Simulation summary

crystal & symmetry & case & theory & remark & result & expt. \\
\hline
Cd5SSe4 & R3m & (11-20) surface, 4.3 Å film & RPBE & - & IP 5.8 eV & - \\
corundum-type Ti$_{2}$O$_{3}$ (0001) surface & - & 9.3 Å thick & PBE & - & E$_{vac}$ − E$_{F}$ 3.2 eV & Ti2O3 (R-3c): work function 3.9 eV (single crystal, (10-12) face, UHV cleaved) \\
trigonal Al$_{2}$AsSb (11$\bar{2}$0) surface & P3m1 & 8.4 Å thick & PET-OMat-S (machine-learned potential) & - & surface formation energy 0.5 J m⁻² & - \\
monoclinic TaVO$_{5}$ (010) surface & P2$_{1}$/m & 5.6 Å thick & SevenNet-l3i5 (machine-learned potential) & - & surface formation energy 0.5 J m⁻² & - \\
tetragonal ScInN$_{2}$ & P4/mmm & nitrogen-site oxygen (O$_{\mathrm{N}}$) (next to 2 In and 4 Sc), sublattice concentration 1/16 & r²SCAN & doubtful & net spin magnetization integrated over the cell 0.259 μ_B; maximum site-projected spin moment 0.019 μ_B & - \\
monoclinic NaLi$_{3}$H$_{8}$N$_{4}$ & C2 & - & PBEsol & - & hole eff. mass (directional harmonic avg.) 2.835 m₀; frequency of the highest optical mode at Γ in the computed cell 3395 cm⁻¹ & - \\
TaMoGe2Si2 & No. 109 & - & MACE-MPA-0 (machine-learned potential) & - & formation energy -0.3 eV per atom & - \\
orthorhombic Sn$_{2}$SSe & Pmc2$_{1}$ & nanosheet, 1-layer slab & LDA & - & IP 4.7 eV & - \\